DFT results

monoclinic bismuth(III) bromide (space group #12); PBE+D3(BJ); cell length a: 7.154 Å; b: 12.39 Å; c-axis lattice parameter: 6.846 Å; volumetric mass density: 5.233 g/cm³; average nearest-neighbor distance: 2.885 Å; conventional unit-cell parameter β: 110.1 deg; vs observed: BiBr3 (P21/c): density 5720 kg/m³, or 5.72 g/cm³ (298 K)